- gallium arsenide (GaAs) (space group F-43m), N on As's site at the Ga core of the 30° Shockley partial, Burgers vector 1/6⟨112⟩, line along ⟨110⟩, glide plane (111), core structure: glide set, with its core atoms paired along the line, one defect per 16.0 Å of line: r²SCAN nearest-neighbor distance of N at the dislocation core, charge state 0 2.01 angstrom, Löwdin atomic charge of N at the dislocation core (defect charge state 0) -0.73 e, separation between the most favourable binding site and the centre of the dislocation core in charge state 0 3.1 angstrom, excess Voronoi volume of its most stable site in the clean dislocation core, for charge state 0 -0.4 %